DFT results

TASK run on interstitial O near the interface of non-crystalline Al2O3 on β-Ga2O3(-201), 0.7 Å into the β-Ga2O3 from interface 1, bonded to 3 Ga at charge +1, bonded to 3 Ga at charge -2 (remark: one site in one model; the defect moves or rebonds away from this site; the same calculation in HSE06 missed its lab check) finished: (+1/0) charge transition level above the VBM of β-Ga2O3 = 0.62 eV